According to r2SCAN, Li2CuAlP2 in I-42d has a crystal density of 3.09 g cm⁻³, a decomposition energy ΔE_d (compound minus competing phases) of 32 meV per atom and an atomisation energy per atom of 3.55 eV/atom.
At the r2SCAN, Reuss's bound at 300 K level, LiScHf2N4 in I-4m2 shows a Reuss bulk modulus K_R at 300 K (r2SCAN) of 204 GPa.
At the r2SCAN level, AgBiS2 in C2/m shows a crystal density of 6.91 g cm⁻³, a decomposition energy ΔE_d (compound minus competing phases) of 4 meV per atom and an atomisation energy per atom of 3.08 eV/atom. As measured, AgBiS2 (matildite, P-3m1) has a density of 6.9 g/cm³.
According to BEEF-vdW, Ca3C3S in Aem2 has a net magnetization of 0.00 μB per atom.
According to r2SCAN, SrPb3 in Pm-3m has a crystal density of 9.40 g cm⁻³, a decomposition energy ΔE_d (compound minus competing phases) of 8 meV per atom, an atomisation energy per atom of 3.01 eV/atom and a density of states at the Fermi level of 0.25 per eV per atom.
At the optB86b-vdW level, TlPbSeBr in P4/mmm shows an E_f of -0.59 eV/atom.
At the optB86b-vdW level, YInTe3 in P-3m1 shows a crystal density of 5.42 g cm⁻³, a decomposition energy ΔE_d (compound minus competing phases) of 47 meV per atom and a density of states at the Fermi level of 0.02 per eV per atom.
According to r2SCAN, BaCa3Pt in Pm-3m has an E_f of -0.47 eV/atom.